First-principles data

formula; system; method; remark; anharmonic wavenumber (Morse estimate) [cm-1]
aminated monoclinic HfO2(001) with surface densities of 3.8 bridging NH2/nm² and 3.8 bridging OH/nm²; band of the O-H stretch of hydrogen-bonded OH bonded to two Hf and Mo (one mode per cell) at the reacting site after the step N-H* + MoO2Cl2 → N-MoO2Cl* + HCl, computational cell 1.1 nm² in area; r2SCAN+rVV10; "such values missed their lab check in r2SCAN+rVV10; the product may have lower forms; rough for a hydrogen-bonded group"; 3409
SiO2(101) (α-cristobalite, 4.9 single silanols/nm²); "band of the O-H stretch of hydrogen-bonded OH bonded to Si (the lower in wavenumber of 2 such; one mode per cell) at the reacting site after the step Ge-O-H* + Hf(NMe2)4 → Ge-O-Hf(NMe2)3* + HNMe2 (earlier: GeCl4 binds at O-H and loses Cl as HCl, then H2O replaces the grafted group's Cl with OH, releasing HCl (three times)), computational cell 1.6 nm² in area"; r2SCAN+rVV10; "such values missed their lab check in r2SCAN+rVV10; the product may have lower forms; rough for a hydrogen-bonded group"; 2876
β-Si3N4(0001) covered with OH (6.0 nm⁻²) and NH (6.0 nm⁻²); band of the O-H stretch of hydrogen-bonded OH bonded to Si (2 modes per cell) at the reacting site before the step O-H* + SiMe3(NMe2) → O-SiMe3* + HNMe2, computational cell 1.5 nm² in area; r2SCAN+rVV10; "such values missed their lab check in r2SCAN+rVV10; rough for a hydrogen-bonded group"; 3399